Calculated properties

crystal	space group	theory	result
CaPt$_2$Zr	P4/mmm	r2SCAN	plasma energy 5.06 eV; root-mean-square Fermi velocity 6.01 ×10⁵ m/s; interconnect figure of merit ρλ 12.3 ×10⁻¹⁶ Ω m²; minimum plasma energy ħω_p 4.63 eV; largest intraband plasma frequency 5.27 eV; ρλ product along the best axis 12.1 ×10⁻¹⁶ Ω m²
YPtAu	I4mm	r2SCAN	plasma energy 4.20 eV; root-mean-square Fermi velocity 5.77 ×10⁵ m/s; interconnect figure of merit ρλ 17.1 ×10⁻¹⁶ Ω m²; minimum plasma energy ħω_p 3.69 eV; largest intraband plasma frequency 5.06 eV; ρλ product along the best axis 12.2 ×10⁻¹⁶ Ω m²
Bi$_2$GaLa	P4/mmm	r²SCAN+rVV10	plasma energy 6.44 eV; root-mean-square Fermi velocity 8.56 ×10⁵ m/s; interconnect figure of merit ρλ 11.0 ×10⁻¹⁶ Ω m²; minimum plasma energy ħω_p 4.37 eV; largest intraband plasma frequency 7.26 eV; ρλ product along the best axis 9.07 ×10⁻¹⁶ Ω m²
Ir$_5$La$_8$Sr	C2/m	r2SCAN	plasma energy 1.98 eV; root-mean-square Fermi velocity 2.57 ×10⁵ m/s; interconnect figure of merit ρλ 34.5 ×10⁻¹⁶ Ω m²; minimum plasma energy ħω_p 1.82 eV; largest intraband plasma frequency 2.15 eV; ρλ product along the best axis 29.9 ×10⁻¹⁶ Ω m²
Eu$_5$Pb$_3$	I4/mcm	r2SCAN	plasma energy 1.24 eV; root-mean-square Fermi velocity 1.07 ×10⁵ m/s; interconnect figure of merit ρλ 51.1 ×10⁻¹⁶ Ω m²; minimum plasma energy ħω_p 0.60 eV; largest intraband plasma frequency 1.98 eV; ρλ product along the best axis 25.0 ×10⁻¹⁶ Ω m²
Mg5Ag6Au	Immm	r2SCAN	plasma energy 7.06 eV; root-mean-square Fermi velocity 11.4 ×10⁵ m/s; interconnect figure of merit ρλ 11.8 ×10⁻¹⁶ Ω m²; minimum plasma energy ħω_p 6.70 eV; largest intraband plasma frequency 7.56 eV; ρλ product along the best axis 10.4 ×10⁻¹⁶ Ω m²
Pd$_2$TiV$_5$	P-4m2	r2SCAN	plasma energy 2.38 eV; root-mean-square Fermi velocity 1.76 ×10⁵ m/s; interconnect figure of merit ρλ 16.8 ×10⁻¹⁶ Ω m²; minimum plasma energy ħω_p 2.20 eV; largest intraband plasma frequency 2.71 eV; ρλ product along the best axis 13.3 ×10⁻¹⁶ Ω m²
CuFeTi$_2$	Fm-3m	r2SCAN	plasma energy 4.72 eV; root-mean-square Fermi velocity 4.12 ×10⁵ m/s; interconnect figure of merit ρλ 9.99 ×10⁻¹⁶ Ω m²; transport spin polarisation -56 %
InSn$_3$Zr$_5$	P6$_3$/mcm	r2SCAN	plasma energy 2.57 eV; root-mean-square Fermi velocity 3.03 ×10⁵ m/s; interconnect figure of merit ρλ 24.7 ×10⁻¹⁶ Ω m²; minimum plasma energy ħω_p 1.92 eV; largest intraband plasma frequency 3.52 eV; ρλ product along the best axis 15.0 ×10⁻¹⁶ Ω m²
Ce$_2$PS	I4$_1$/amd	r2SCAN	plasma energy 3.49 eV; root-mean-square Fermi velocity 4.86 ×10⁵ m/s; interconnect figure of merit ρλ 20.5 ×10⁻¹⁶ Ω m²; minimum plasma energy ħω_p 3.18 eV; largest intraband plasma frequency 3.63 eV; ρλ product along the best axis 18.7 ×10⁻¹⁶ Ω m²
La3ZnN	P4/mbm	r²SCAN+rVV10	plasma energy 3.64 eV; root-mean-square Fermi velocity 3.97 ×10⁵ m/s; interconnect figure of merit ρλ 15.7 ×10⁻¹⁶ Ω m²; minimum plasma energy ħω_p 3.13 eV; largest intraband plasma frequency 4.47 eV; ρλ product along the best axis 11.0 ×10⁻¹⁶ Ω m²
AgIn$_2$Mg	I4/mmm	r2SCAN	plasma energy 7.47 eV; root-mean-square Fermi velocity 11.6 ×10⁵ m/s; interconnect figure of merit ρλ 11.0 ×10⁻¹⁶ Ω m²; minimum plasma energy ħω_p 6.61 eV; largest intraband plasma frequency 7.86 eV; ρλ product along the best axis 10.2 ×10⁻¹⁶ Ω m²